DFT results

r2SCAN+rVV10 and r2SCAN gives WSe$_2$ [P-6m2] a frequency of the strongest IR mode of 248 1/cm, an integrated intensity of the strongest infrared absorption band of 25.2 km/mol, a total infrared intensity of 28.5 km/mol and a largest ω$_{LO}$ among the polar modes of 311 1/cm. r2SCAN and r2SCAN+rVV10 gives AgAlP$_2$S$_6$ [C2] a refractive index for light polarized at θ = 1° from z and φ = 0° from x of 2.061, a refractive index for light polarized along the a axis of 2.642 and a refractive index for polarisation parallel to the b-axis of 2.645.